Computed values

trigonal S2Se2SnV in P-3m1, Sb replacing Sn, 1 in 4 by rev-vdW-DF2 -> substitution energy 0.98 eV
L12 MnNi3, Cd replacing Mn, 1 in 8 by r2SCAN+rVV10 -> substitution energy 1.64 eV
orthorhombic AuY2 in Pnma, Cd replacing Au, 1 in 8 by AM05 (remark: doubtful: it includes the strain energy of another functional's geometry) -> substitution energy 1.30 eV
tetragonal RhTaZr2 in P4/mmm, Sn replacing Ta, 1 in 8 by r2SCAN+SOC -> substitution energy -0.96 eV
hexagonal CaY3 in P63/mmc, Ba replacing Ca, 1 in 6 by DFT-r2SCAN -> substitution energy 0.40 eV
MnAl12 in Im-3, Co substituting for Mn, 1 in 4 by DFT-r2SCAN -> substitution energy -0.03 eV
orthorhombic MgO4V2 in Imma, Sb replacing Mg, 1 in 4 by DFT-r2SCAN -> substitution energy 6.58 eV
monoclinic AgMo7 in C2/m, Au replacing Ag, 1 in 4 by WC (remark: doubtful: it includes the strain energy of another functional's geometry) -> substitution energy -0.64 eV
tetragonal Al2BiPd9 in P4/mmm, Sn replacing Bi, 1 in 4 by DFT-HSE06 -> substitution energy -1.42 eV
ZnO in F-43m, As substituting for O, 1 in 16 by DFT-r2SCAN (remark: doubtful) -> substitution energy 5.45 eV
tetragonal SbSiV in P4/nmm, Mo replacing vanadium, 1 in 8 by TPSS (remark: doubtful: it includes the strain energy of another functional's geometry) -> substitution energy 0.31 eV
B2 RuV, Y replacing vanadium, 1 in 16 by DFT-PBEsol -> substitution energy 0.80 eV
tetragonal Au4HfMg3 in P4/mmm, Li replacing Mg (site 1 of 2), 1 in 12 by DFT-r2SCAN -> substitution energy 0.17 eV
hexagonal AuHfIn in P-6m2, Ni replacing Au, 1 in 12 by DFT-r2SCAN (remark: doubtful: the cells may differ in a second way, such as a distortion that only some of them made, so their differences needn't come from the stated change) -> substitution energy 0.33 eV
monoclinic Ge3SSn2Te4 in Cm, Ga replacing Ge (6-fold site), 1 in 9 by DFT-HSE06 -> substitution energy -0.04 eV
cubic MoNb2Ti in Fm-3m, Sn replacing Nb, 1 in 32 by PET-OMat-S (machine-learned potential) -> substitution energy -0.68 eV